Calculated properties

## NaMg₂AlSe₄ (I4̄2m, No. 121)
PET-MAD-S 1.6 (machine-learned potential) results
mean atomic volume: 26.4 Å³/atom

## TaW2MoP4 (Pmm2)
HISS results
calculated E_gap: 0.00 eV

## Au₃Ge (Pm3̄m, No. 221)
r2SCAN results
calculated density: 15.44 g/cc
mean nearest-neighbour distance: 2.933 Å
lattice parameter along the a axis: 4.148 Å
avg. NN distance at the Au site (12 neighbors): 2.933 Å

## Sr₈N₄Se (F4̄3m, No. 216)
r2SCAN results
hole conductivity effective mass (directional harmonic mean): 0.845 m₀